PBEsol run on tetragonal CaMo2O8Pb (I-4) finished: elastic tensor component C13 = 52.18 GPa, elastic tensor component C33 = 106.4 GPa, elastic tensor component C44 = 27.79 GPa, Poisson's ratio (Hill) = 0.324
PBE+D3(BJ) run on In2SeS (R3m) finished: elastic tensor component C13 = 13.03 GPa, elastic tensor component C33 = 35.12 GPa, elastic tensor component C44 = 10.39 GPa
PBE run on rhombohedral B2NP (R3m) finished: elastic tensor component C13 = 71.26 GPa, elastic tensor component C33 = 597.4 GPa, elastic tensor component C44 = 179.7 GPa, Poisson's ratio (Hill) = 0.167, theoretical Vickers hardness (Hv, empirical model) = 27.56 GPa, longitudinal acoustic velocity (polycrystalline average) = 12.10 km/s
r2SCAN run on rhombohedral AlBi2O6Sc (R3) finished: elastic tensor component C13 = 37.39 GPa, elastic tensor component C33 = 167.8 GPa, elastic tensor component C44 = 43.98 GPa
PBE run on hexagonal Cu2InSb (P-6m2) finished: elastic tensor component C13 = 47.57 GPa, elastic tensor component C33 = 138.5 GPa, elastic tensor component C44 = 41.55 GPa, Poisson's ratio (Hill) = 0.324, longitudinal acoustic velocity (polycrystalline average) = 3.889 km/s, aggregate shear-wave velocity VS = 1.983 km/s
PBE run on tetragonal Fe3Pd2Pt (P4/mmm) finished: elastic tensor component C13 = 135.4 GPa, elastic tensor component C33 = 265.5 GPa, elastic tensor component C44 = 100.8 GPa, maximum site-projected spin moment = 2.969 μB, Poisson's ratio (Hill) = 0.300, longitudinal acoustic velocity (polycrystalline average) = 5.016 km/s
PBE+D4 run on rhombohedral InSbSe3 (R3m) finished: elastic tensor component C13 = 23.57 GPa, elastic tensor component C33 = 40.74 GPa, elastic tensor component C44 = 13.76 GPa, Poisson's ratio (Hill) = 0.296
PBE run on rhombohedral CdPb3S4 (R-3m) finished: elastic tensor component C13 = 42.76 GPa, elastic tensor component C33 = 85.17 GPa, elastic tensor component C44 = 26.97 GPa, Poisson's ratio (Hill) = 0.328, longitudinal acoustic velocity (polycrystalline average) = 3.507 km/s, aggregate shear-wave velocity VS = 1.774 km/s
PBE run on trigonal MgSe2Zn (P3m1) finished: elastic tensor component C13 = 31.62 GPa, elastic tensor component C33 = 89.43 GPa, elastic tensor component C44 = 16.26 GPa
PBE run on tetragonal Al4GaP5 (I-4) finished: elastic tensor component C13 = 59.55 GPa, elastic tensor component C33 = 125.5 GPa, elastic tensor component C44 = 61.42 GPa
PBE run on rhombohedral ScAlO3 (scandium aluminate) (R3c) finished: elastic tensor component C13 = 91.18 GPa, elastic tensor component C33 = 249.8 GPa, elastic tensor component C44 = 95.60 GPa, Poisson's ratio (Hill) = 0.269, longitudinal acoustic velocity (polycrystalline average) = 8.860 km/s, aggregate shear-wave velocity VS = 4.978 km/s; vs expt.: ScAlO3 (Pnma): longitudinal speed of sound 9.25 km/s (polycrystal, bulk density 4.15 g/cm3), transverse speed of sound 4.86 km/s (polycrystal, bulk density 4.15 g/cm3)
PBEsol run on tetragonal LaO8Si2Ta (I-4m2) finished: elastic tensor component C13 = 128.6 GPa, elastic tensor component C33 = 452.2 GPa, elastic tensor component C44 = 60.77 GPa